When a Hf atom (bonded to 4 I, and to 2 O of the surface) of intact adsorbed HfI4 on amorphous HfO2 with 6.7 OH per nm² (coverage 0.84 per nm²) is calculated with r²SCAN ΔSCF on r²SCAN+rVV10 geometries (remark: its lab check passed, but had no case like this; one small patch, and a learned potential made the glass; less sure for a transition metal in a compound), the XPS chemical shift of Hf 4f7/2 from the substrate component is 0.86 eV, the Hf 4f7/2 CLS in the initial-state approximation, relative to the substrate peak is 1.25 eV and the Hf 4f7/2 XPS shift due to final-state effects, measured from the substrate's own peak is -0.39 eV.